Relaxed structures from a DFT study of the gas-phase oxidative addition Ir(CH2CHCH2)(CO)3 + H2O → IrH(CH2CHCH2)(OH)(CO)3

They can include metastable forms and fragments. Learned potentials proposed many of the starting structures.

A free molecule (6 C, 7 H, 1 Ir and 4 O atoms, singlet), relaxed in ωB97X-D3(BJ):
18
pbc="F F F"
Ir 0.482 -0.664 -0.889
C -0.988 0.706 -0.182
H -1.032 1.491 -0.952
H -1.99 0.253 -0.124
C -0.613 1.308 1.134
H 0.29 1.932 1.124
C -1.26 1.115 2.289
H -2.167 0.501 2.34
H -0.912 1.569 3.222
C 1.346 -0.796 0.956
O 1.856 -0.846 1.961
C 1.897 -1.661 -1.891
O 2.687 -2.147 -2.538
C -0.771 -2.068 -0.693
O -1.576 -2.868 -0.599
H -0.198 -0.357 -2.305
O 1.691 0.954 -1.132
H 1.257 1.576 -1.722

A free molecule (6 C, 7 H, 1 Ir and 4 O atoms, singlet), relaxed in ωB97X-D3(BJ):
18
pbc="F F F"
Ir -0.604 0.105 -1.037
C 1.29 -0.572 2.418
H 2.221 -0.874 1.923
H 1.084 -1.003 3.402
C 0.449 0.295 1.842
H -0.466 0.567 2.389
C 0.629 0.919 0.495
H 1.656 0.761 0.13
H 0.449 2.002 0.56
C -1.545 -0.41 -2.726
O -2.015 -0.625 -3.731
C -0.066 -1.758 -0.411
O 0.31 -2.772 -0.086
C -2.125 0.366 0.059
O -3.027 0.58 0.722
H -0.772 1.627 -1.5
O 1.069 -0.042 -2.185
H 1.462 0.833 -2.264
